Q: What does r2SCAN meta-GGA give for CuCoZrS4 [Imma]?
A: The Cu 3d orbital occupancy per atom is 9.7, the occupied Cu 3d band center relative to the valence band maximum is -2.13 eV, the Co 3d orbital occupancy per atom is 7.6, the occupied Co 3d band center relative to the valence band maximum is -1.99 eV, the Zr 4d orbital occupancy per atom is 2.6 and the S 3p orbital occupancy per atom is 4.7.